Calculated properties

Task: estimate the unimolecular rate theory on CCSD(T)//PBE0-D3(BJ) result for gaseous WO2Br (10 Pa diluted in 100 Pa N2) (remark: the same calculation in ωB97M-V missed its lab check on main-group rates).
Answer: log10 of an upper bound on the total one-step unimolecular decomposition rate in s⁻¹ (100 °C) -40.7, log10 of an upper bound on the total one-step unimolecular decomposition rate in s⁻¹ (200 °C) -29.5, log10 of an upper bound on the total one-step unimolecular decomposition rate in s⁻¹ (300 °C) -22.2 and log10 of an upper bound on the total one-step unimolecular decomposition rate in s⁻¹ (400 °C) -17.2

Task: estimate the unimolecular rate theory on ωB97M-V//PBE0-D3(BJ) result for gaseous WCl5 (10 Pa diluted in 100 Pa N2) (remark: this method missed its lab check on main-group rates; spin-orbit coupling is treated only roughly).
Answer: log10 of an upper bound on the total one-step unimolecular decomposition rate in s⁻¹ (100 °C) -18.8, log10 of an upper bound on the total one-step unimolecular decomposition rate in s⁻¹ (200 °C) -11.3, log10 of an upper bound on the total one-step unimolecular decomposition rate in s⁻¹ (300 °C) -6.5, log10 of an upper bound on the total one-step unimolecular decomposition rate in s⁻¹ (400 °C) -3.3 and temperature at which an upper bound on the total one-step unimolecular decomposition rate reaches 0.01 s⁻¹ 460 °C

Q: What does unimolecular rate theory on r2SCAN-D4//PBE0-D3(BJ) give for gaseous CH3C(CH2)CH3 (10 Pa in 100 Pa of N2) (remark: the same calculation in ωB97M-V missed its lab check on main-group rates; faster routes may be missing)?
A: The log10 of an upper bound on the total one-step unimolecular decomposition rate in s⁻¹ (100 °C) is -30.7, the log10 of an upper bound on the total one-step unimolecular decomposition rate in s⁻¹ (200 °C) is -20.5, the log10 of an upper bound on the total one-step unimolecular decomposition rate in s⁻¹ (300 °C) is -13.8, the log10 of an upper bound on the total one-step unimolecular decomposition rate in s⁻¹ (400 °C) is -9.0 and the temperature at which an upper bound on the total one-step unimolecular decomposition rate reaches 0.01 s⁻¹ is 635 °C.

Q: What does unimolecular rate theory on ωB97M-V//PBE0-D3(BJ) give for gaseous SiBrCl3 (10 Pa diluted in 100 Pa N2) (remark: this method missed its lab check on main-group rates)?
A: The log10 of an upper bound on the total one-step unimolecular decomposition rate in s⁻¹ (100 °C) is -36.1, the log10 of an upper bound on the total one-step unimolecular decomposition rate in s⁻¹ (200 °C) is -25.2, the log10 of an upper bound on the total one-step unimolecular decomposition rate in s⁻¹ (300 °C) is -18.3 and the log10 of an upper bound on the total one-step unimolecular decomposition rate in s⁻¹ (400 °C) is -13.5.

Q: What does unimolecular rate theory on ωB97M(2)//PBE0-D3(BJ) give for gaseous IrF3 (10 Pa diluted in 100 Pa N2) (remark: the same calculation in ωB97M-V missed its lab check on main-group rates)?
A: The log10 of an upper bound on the total one-step unimolecular decomposition rate in s⁻¹ (100 °C) is -28.7, the log10 of an upper bound on the total one-step unimolecular decomposition rate in s⁻¹ (200 °C) is -20.1, the log10 of an upper bound on the total one-step unimolecular decomposition rate in s⁻¹ (300 °C) is -14.6 and the log10 of an upper bound on the total one-step unimolecular decomposition rate in s⁻¹ (400 °C) is -10.8.

Q: What does unimolecular rate theory on PBE0-D3(BJ) give for gaseous CH3C(CH3)NCCH (10 Pa diluted in 100 Pa N2) (remark: the same calculation in ωB97M-V missed its lab check on main-group rates; faster routes may be missing)?
A: The log10 of an upper bound on the total one-step unimolecular decomposition rate in s⁻¹ (100 °C) is -31.7, the log10 of an upper bound on the total one-step unimolecular decomposition rate in s⁻¹ (200 °C) is -21.5, the log10 of an upper bound on the total one-step unimolecular decomposition rate in s⁻¹ (300 °C) is -14.8, the log10 of an upper bound on the total one-step unimolecular decomposition rate in s⁻¹ (400 °C) is -10.0 and the temperature at which an upper bound on the total one-step unimolecular decomposition rate reaches 0.01 s⁻¹ is 670 °C.

Task: estimate the unimolecular rate theory on r2SCAN-D4//PBE0-D3(BJ) result for gaseous AlF3 (10 Pa in 100 Pa of N2) (remark: the same calculation in ωB97M-V missed its lab check on main-group rates).
Answer: log10 of an upper bound on the total one-step unimolecular decomposition rate in s⁻¹ (100 °C) -73.2, log10 of an upper bound on the total one-step unimolecular decomposition rate in s⁻¹ (200 °C) -54.9, log10 of an upper bound on the total one-step unimolecular decomposition rate in s⁻¹ (300 °C) -43.1 and log10 of an upper bound on the total one-step unimolecular decomposition rate in s⁻¹ (400 °C) -34.8

Task: estimate the unimolecular rate theory on PBE0-D3(BJ) result for gaseous Sc(Me-amd)Cp2 (10 Pa in 100 Pa of N2, Me-amd: N,N'-dimethylacetamidinate) (remark: the same calculation in ωB97M-V missed its lab check on main-group rates; faster routes may be missing).
Answer: log10 of an upper bound on the total one-step unimolecular decomposition rate in s⁻¹ (100 °C) -21.5, log10 of an upper bound on the total one-step unimolecular decomposition rate in s⁻¹ (200 °C) -13.9, log10 of an upper bound on the total one-step unimolecular decomposition rate in s⁻¹ (300 °C) -8.6, log10 of an upper bound on the total one-step unimolecular decomposition rate in s⁻¹ (400 °C) -5.5 and temperature at which an upper bound on the total one-step unimolecular decomposition rate reaches 0.01 s⁻¹ 555 °C

Q: What does unimolecular rate theory on ωB97M-V//PBE0-D3(BJ) give for gaseous CH2CHCHCCH2 (10 Pa diluted in 100 Pa N2) (remark: this method missed its lab check on main-group rates; faster routes may be missing)?
A: The log10 of an upper bound on the total one-step unimolecular decomposition rate in s⁻¹ (100 °C) is -32.5, the log10 of an upper bound on the total one-step unimolecular decomposition rate in s⁻¹ (200 °C) is -22.0, the log10 of an upper bound on the total one-step unimolecular decomposition rate in s⁻¹ (300 °C) is -15.1, the log10 of an upper bound on the total one-step unimolecular decomposition rate in s⁻¹ (400 °C) is -10.3 and the temperature at which an upper bound on the total one-step unimolecular decomposition rate reaches 0.01 s⁻¹ is 685 °C.

Task: estimate the unimolecular rate theory on CCSD(T)//PBE0-D3(BJ) result for gaseous CH3C(CH2)NCH2 (10 Pa diluted in 100 Pa N2) (remark: the same calculation in ωB97M-V missed its lab check on main-group rates; faster routes may be missing).
Answer: log10 of an upper bound on the total one-step unimolecular decomposition rate in s⁻¹ (100 °C) -30.1, log10 of an upper bound on the total one-step unimolecular decomposition rate in s⁻¹ (200 °C) -19.7, log10 of an upper bound on the total one-step unimolecular decomposition rate in s⁻¹ (300 °C) -12.9, log10 of an upper bound on the total one-step unimolecular decomposition rate in s⁻¹ (400 °C) -8.1 and temperature at which an upper bound on the total one-step unimolecular decomposition rate reaches 0.01 s⁻¹ 600 °C

Q: What does unimolecular rate theory on PBE0-D3(BJ) give for gaseous CH3NH2 (10 Pa diluted in 100 Pa N2) (remark: the same calculation in ωB97M-V missed its lab check on main-group rates)?
A: The log10 of an upper bound on the total one-step unimolecular decomposition rate in s⁻¹ (100 °C) is -32.4, the log10 of an upper bound on the total one-step unimolecular decomposition rate in s⁻¹ (200 °C) is -22.4, the log10 of an upper bound on the total one-step unimolecular decomposition rate in s⁻¹ (300 °C) is -16.0 and the log10 of an upper bound on the total one-step unimolecular decomposition rate in s⁻¹ (400 °C) is -11.5.

Q: What does unimolecular rate theory on r2SCAN-D4//PBE0-D3(BJ) give for gaseous MoOF3 (10 Pa in 100 Pa of N2) (remark: the same calculation in ωB97M-V missed its lab check on main-group rates)?
A: The log10 of an upper bound on the total one-step unimolecular decomposition rate in s⁻¹ (100 °C) is -49.4, the log10 of an upper bound on the total one-step unimolecular decomposition rate in s⁻¹ (200 °C) is -35.5, the log10 of an upper bound on the total one-step unimolecular decomposition rate in s⁻¹ (300 °C) is -26.6 and the log10 of an upper bound on the total one-step unimolecular decomposition rate in s⁻¹ (400 °C) is -20.4.

Q: What does unimolecular rate theory on r2SCAN-D4//PBE0-D3(BJ) give for gaseous Al(CH3)2Cl (10 Pa diluted in 100 Pa N2) (remark: the same calculation in ωB97M-V missed its lab check on main-group rates; faster routes may be missing)?
A: The log10 of an upper bound on the total one-step unimolecular decomposition rate in s⁻¹ (100 °C) is -29.3, the log10 of an upper bound on the total one-step unimolecular decomposition rate in s⁻¹ (200 °C) is -18.0, the log10 of an upper bound on the total one-step unimolecular decomposition rate in s⁻¹ (300 °C) is -11.5, the log10 of an upper bound on the total one-step unimolecular decomposition rate in s⁻¹ (400 °C) is -7.2 and the temperature at which an upper bound on the total one-step unimolecular decomposition rate reaches 0.01 s⁻¹ is 580 °C.

Q: What does unimolecular rate theory on CCSD(T)//PBE0-D3(BJ) give for gaseous PtCl2(CO)2 (10 Pa diluted in 100 Pa N2) (remark: the same calculation in ωB97M-V missed its lab check on main-group rates)?
A: The log10 of an upper bound on the total one-step unimolecular decomposition rate in s⁻¹ (100 °C) is -6.3, the log10 of an upper bound on the total one-step unimolecular decomposition rate in s⁻¹ (200 °C) is -2.1, the log10 of an upper bound on the total one-step unimolecular decomposition rate in s⁻¹ (300 °C) is 0.5, the log10 of an upper bound on the total one-step unimolecular decomposition rate in s⁻¹ (400 °C) is 2.2 and the temperature at which an upper bound on the total one-step unimolecular decomposition rate reaches 0.01 s⁻¹ is 205 °C.

Q: What does unimolecular rate theory on ωB97M-V//PBE0-D3(BJ) give for gaseous CH3CH2CCH (10 Pa diluted in 100 Pa N2) (remark: this method missed its lab check on main-group rates; faster routes may be missing)?
A: The log10 of an upper bound on the total one-step unimolecular decomposition rate in s⁻¹ (100 °C) is -27.6, the log10 of an upper bound on the total one-step unimolecular decomposition rate in s⁻¹ (200 °C) is -17.8, the log10 of an upper bound on the total one-step unimolecular decomposition rate in s⁻¹ (300 °C) is -11.5, the log10 of an upper bound on the total one-step unimolecular decomposition rate in s⁻¹ (400 °C) is -7.1 and the temperature at which an upper bound on the total one-step unimolecular decomposition rate reaches 0.01 s⁻¹ is 590 °C.

Q: What does unimolecular rate theory on PBE0-D3(BJ) give for gaseous PhEt (10 Pa in 100 Pa of N2, PhEt: ethylbenzene) (remark: the same calculation in ωB97M-V missed its lab check on main-group rates; faster routes may be missing)?
A: The log10 of an upper bound on the total one-step unimolecular decomposition rate in s⁻¹ (100 °C) is -25.8, the log10 of an upper bound on the total one-step unimolecular decomposition rate in s⁻¹ (200 °C) is -16.4, the log10 of an upper bound on the total one-step unimolecular decomposition rate in s⁻¹ (300 °C) is -10.2, the log10 of an upper bound on the total one-step unimolecular decomposition rate in s⁻¹ (400 °C) is -5.9 and the temperature at which an upper bound on the total one-step unimolecular decomposition rate reaches 0.01 s⁻¹ is 525 °C.

Task: estimate the unimolecular rate theory on r2SCAN-D4//PBE0-D3(BJ) result for gaseous PtF3 (10 Pa diluted in 100 Pa N2) (remark: the same calculation in ωB97M-V missed its lab check on main-group rates; spin-orbit coupling is treated only roughly).
Answer: log10 of an upper bound on the total one-step unimolecular decomposition rate in s⁻¹ (100 °C) -19.9, log10 of an upper bound on the total one-step unimolecular decomposition rate in s⁻¹ (200 °C) -13.3, log10 of an upper bound on the total one-step unimolecular decomposition rate in s⁻¹ (300 °C) -9.0, log10 of an upper bound on the total one-step unimolecular decomposition rate in s⁻¹ (400 °C) -6.1 and temperature at which an upper bound on the total one-step unimolecular decomposition rate reaches 0.01 s⁻¹ 625 °C

Q: What does unimolecular rate theory on PBE0-D3(BJ) give for gaseous MoO2I (10 Pa in 100 Pa of N2) (remark: the same calculation in ωB97M-V missed its lab check on main-group rates)?
A: The log10 of an upper bound on the total one-step unimolecular decomposition rate in s⁻¹ (100 °C) is -29.8, the log10 of an upper bound on the total one-step unimolecular decomposition rate in s⁻¹ (200 °C) is -21.0, the log10 of an upper bound on the total one-step unimolecular decomposition rate in s⁻¹ (300 °C) is -15.3 and the log10 of an upper bound on the total one-step unimolecular decomposition rate in s⁻¹ (400 °C) is -11.4.

Task: estimate the unimolecular rate theory on ωB97M-V//PBE0-D3(BJ) result for gaseous ZnF2 (10 Pa diluted in 100 Pa N2) (remark: this method missed its lab check on main-group rates).
Answer: log10 of an upper bound on the total one-step unimolecular decomposition rate in s⁻¹ (100 °C) -57.7, log10 of an upper bound on the total one-step unimolecular decomposition rate in s⁻¹ (200 °C) -43.2, log10 of an upper bound on the total one-step unimolecular decomposition rate in s⁻¹ (300 °C) -33.8 and log10 of an upper bound on the total one-step unimolecular decomposition rate in s⁻¹ (400 °C) -27.2

Q: What does unimolecular rate theory on PBE0-D3(BJ) give for gaseous MoO2Br (10 Pa diluted in 100 Pa N2) (remark: the same calculation in ωB97M-V missed its lab check on main-group rates)?
A: The log10 of an upper bound on the total one-step unimolecular decomposition rate in s⁻¹ (100 °C) is -39.4, the log10 of an upper bound on the total one-step unimolecular decomposition rate in s⁻¹ (200 °C) is -28.5, the log10 of an upper bound on the total one-step unimolecular decomposition rate in s⁻¹ (300 °C) is -21.4 and the log10 of an upper bound on the total one-step unimolecular decomposition rate in s⁻¹ (400 °C) is -16.5.

Task: estimate the unimolecular rate theory on CCSD(T)//PBE0-D3(BJ) result for gaseous Ru(dmbd)(CO)3 (10 Pa in 100 Pa of N2, dmbd: 2,3-dimethylbutadiene) (remark: the same calculation in ωB97M-V missed its lab check on main-group rates).
Answer: log10 of an upper bound on the total one-step unimolecular decomposition rate in s⁻¹ (100 °C) -4.7, log10 of an upper bound on the total one-step unimolecular decomposition rate in s⁻¹ (200 °C) 0.2, log10 of an upper bound on the total one-step unimolecular decomposition rate in s⁻¹ (300 °C) 3.4, log10 of an upper bound on the total one-step unimolecular decomposition rate in s⁻¹ (400 °C) 5.5 and temperature at which an upper bound on the total one-step unimolecular decomposition rate reaches 0.01 s⁻¹ 150 °C

Q: What does unimolecular rate theory on PBE0-D3(BJ) give for gaseous Ru(dmpd)2 (10 Pa in 100 Pa of N2, dmpd: 2,4-dimethylpentadienyl) (remark: the same calculation in ωB97M-V missed its lab check on main-group rates)?
A: The log10 of an upper bound on the total one-step unimolecular decomposition rate in s⁻¹ (100 °C) is -32.9, the log10 of an upper bound on the total one-step unimolecular decomposition rate in s⁻¹ (200 °C) is -21.3, the log10 of an upper bound on the total one-step unimolecular decomposition rate in s⁻¹ (300 °C) is -13.8, the log10 of an upper bound on the total one-step unimolecular decomposition rate in s⁻¹ (400 °C) is -8.5 and the temperature at which an upper bound on the total one-step unimolecular decomposition rate reaches 0.01 s⁻¹ is 595 °C.

Task: estimate the unimolecular rate theory on r2SCAN-D4//PBE0-D3(BJ) result for gaseous CH3CH(CH3)NHCCH (10 Pa diluted in 100 Pa N2) (remark: the same calculation in ωB97M-V missed its lab check on main-group rates; faster routes may be missing).
Answer: log10 of an upper bound on the total one-step unimolecular decomposition rate in s⁻¹ (100 °C) -12.8, log10 of an upper bound on the total one-step unimolecular decomposition rate in s⁻¹ (200 °C) -5.9, log10 of an upper bound on the total one-step unimolecular decomposition rate in s⁻¹ (300 °C) -1.6, log10 of an upper bound on the total one-step unimolecular decomposition rate in s⁻¹ (400 °C) 1.2 and temperature at which an upper bound on the total one-step unimolecular decomposition rate reaches 0.01 s⁻¹ 290 °C

Q: What does unimolecular rate theory on r2SCAN-D4//PBE0-D3(BJ) give for gaseous SiI3N(C(CH3)(NCH(CH3)2))(CH(CH3)2) (10 Pa diluted in 100 Pa N2) (remark: the same calculation in ωB97M-V missed its lab check on main-group rates; faster routes may be missing)?
A: The log10 of an upper bound on the total one-step unimolecular decomposition rate in s⁻¹ (100 °C) is -12.8, the log10 of an upper bound on the total one-step unimolecular decomposition rate in s⁻¹ (200 °C) is -7.3, the log10 of an upper bound on the total one-step unimolecular decomposition rate in s⁻¹ (300 °C) is -3.5, the log10 of an upper bound on the total one-step unimolecular decomposition rate in s⁻¹ (400 °C) is -0.7 and the temperature at which an upper bound on the total one-step unimolecular decomposition rate reaches 0.01 s⁻¹ is 350 °C.

Task: estimate the unimolecular rate theory on r2SCAN-D4//PBE0-D3(BJ) result for gaseous Ru(cymene)(tmm) (10 Pa in 100 Pa of N2, cymene: p-cymene, tmm: trimethylenemethane) (remark: the same calculation in ωB97M-V missed its lab check on main-group rates).
Answer: log10 of an upper bound on the total one-step unimolecular decomposition rate in s⁻¹ (100 °C) -23.0, log10 of an upper bound on the total one-step unimolecular decomposition rate in s⁻¹ (200 °C) -14.0, log10 of an upper bound on the total one-step unimolecular decomposition rate in s⁻¹ (300 °C) -8.1, log10 of an upper bound on the total one-step unimolecular decomposition rate in s⁻¹ (400 °C) -4.0 and temperature at which an upper bound on the total one-step unimolecular decomposition rate reaches 0.01 s⁻¹ 465 °C

Q: What does unimolecular rate theory on CCSD(T)//PBE0-D3(BJ) give for gaseous MoCl4 (10 Pa diluted in 100 Pa N2) (remark: the same calculation in ωB97M-V missed its lab check on main-group rates)?
A: The log10 of an upper bound on the total one-step unimolecular decomposition rate in s⁻¹ (100 °C) is -27.8, the log10 of an upper bound on the total one-step unimolecular decomposition rate in s⁻¹ (200 °C) is -18.7, the log10 of an upper bound on the total one-step unimolecular decomposition rate in s⁻¹ (300 °C) is -13.0, the log10 of an upper bound on the total one-step unimolecular decomposition rate in s⁻¹ (400 °C) is -9.2 and the temperature at which an upper bound on the total one-step unimolecular decomposition rate reaches 0.01 s⁻¹ is 745 °C.

Q: What does unimolecular rate theory on r2SCAN-D4//PBE0-D3(BJ) give for gaseous WF6 (10 Pa diluted in 100 Pa N2) (remark: the same calculation in ωB97M-V missed its lab check on main-group rates)?
A: The log10 of an upper bound on the total one-step unimolecular decomposition rate in s⁻¹ (100 °C) is -54.2, the log10 of an upper bound on the total one-step unimolecular decomposition rate in s⁻¹ (200 °C) is -38.8, the log10 of an upper bound on the total one-step unimolecular decomposition rate in s⁻¹ (300 °C) is -28.7 and the log10 of an upper bound on the total one-step unimolecular decomposition rate in s⁻¹ (400 °C) is -21.7.

Task: estimate the unimolecular rate theory on r2SCAN-D4//PBE0-D3(BJ) result for gaseous W(CH3)6 (10 Pa diluted in 100 Pa N2) (remark: the same calculation in ωB97M-V missed its lab check on main-group rates).
Answer: log10 of an upper bound on the total one-step unimolecular decomposition rate in s⁻¹ (100 °C) 0.5, log10 of an upper bound on the total one-step unimolecular decomposition rate in s⁻¹ (200 °C) 4.3, log10 of an upper bound on the total one-step unimolecular decomposition rate in s⁻¹ (300 °C) 5.9, log10 of an upper bound on the total one-step unimolecular decomposition rate in s⁻¹ (400 °C) 6.5 and temperature at which an upper bound on the total one-step unimolecular decomposition rate reaches 0.01 s⁻¹ 60 °C

Q: What does unimolecular rate theory on PBE0-D3(BJ) give for gaseous CH3Br (10 Pa diluted in 100 Pa N2) (remark: the same calculation in ωB97M-V missed its lab check on main-group rates)?
A: The log10 of an upper bound on the total one-step unimolecular decomposition rate in s⁻¹ (100 °C) is -27.6, the log10 of an upper bound on the total one-step unimolecular decomposition rate in s⁻¹ (200 °C) is -19.3, the log10 of an upper bound on the total one-step unimolecular decomposition rate in s⁻¹ (300 °C) is -13.9 and the log10 of an upper bound on the total one-step unimolecular decomposition rate in s⁻¹ (400 °C) is -10.1.

Q: What does unimolecular rate theory on PBE0-D3(BJ) give for gaseous CH3N(CH3)CHCH2 (10 Pa diluted in 100 Pa N2) (remark: the same calculation in ωB97M-V missed its lab check on main-group rates; faster routes may be missing)?
A: The log10 of an upper bound on the total one-step unimolecular decomposition rate in s⁻¹ (100 °C) is -20.6, the log10 of an upper bound on the total one-step unimolecular decomposition rate in s⁻¹ (200 °C) is -12.3, the log10 of an upper bound on the total one-step unimolecular decomposition rate in s⁻¹ (300 °C) is -6.9, the log10 of an upper bound on the total one-step unimolecular decomposition rate in s⁻¹ (400 °C) is -3.1 and the temperature at which an upper bound on the total one-step unimolecular decomposition rate reaches 0.01 s⁻¹ is 435 °C.

Task: estimate the unimolecular rate theory on ωB97M(2)//PBE0-D3(BJ) result for gaseous MoH2(EtCp)2 (10 Pa diluted in 100 Pa N2) (remark: the same calculation in ωB97M-V missed its lab check on main-group rates; the fastest channel needs a change of spin, so may be far slower).
Answer: log10 of an upper bound on the total one-step unimolecular decomposition rate in s⁻¹ (100 °C) -1.3, log10 of an upper bound on the total one-step unimolecular decomposition rate in s⁻¹ (200 °C) 2.7, log10 of an upper bound on the total one-step unimolecular decomposition rate in s⁻¹ (300 °C) 5.3, log10 of an upper bound on the total one-step unimolecular decomposition rate in s⁻¹ (400 °C) 6.6 and temperature at which an upper bound on the total one-step unimolecular decomposition rate reaches 0.01 s⁻¹ 85 °C

Q: What does unimolecular rate theory on PBE0-D3(BJ) give for gaseous CH3C(O)CHCO (10 Pa diluted in 100 Pa N2) (remark: the same calculation in ωB97M-V missed its lab check on main-group rates; faster routes may be missing; the fastest channel needs a change of spin, so may be far slower)?
A: The log10 of an upper bound on the total one-step unimolecular decomposition rate in s⁻¹ (100 °C) is -29.0, the log10 of an upper bound on the total one-step unimolecular decomposition rate in s⁻¹ (200 °C) is -18.9, the log10 of an upper bound on the total one-step unimolecular decomposition rate in s⁻¹ (300 °C) is -12.3, the log10 of an upper bound on the total one-step unimolecular decomposition rate in s⁻¹ (400 °C) is -7.6 and the temperature at which an upper bound on the total one-step unimolecular decomposition rate reaches 0.01 s⁻¹ is 590 °C.